SrBaTe2 [No. 166] by r²SCAN+rVV10 → calculated E_gap 1.9 eV
HgCd4Se5 [R3m] by r²SCAN and r²SCAN+rVV10 → highest polar longitudinal optical phonon frequency 202 cm⁻¹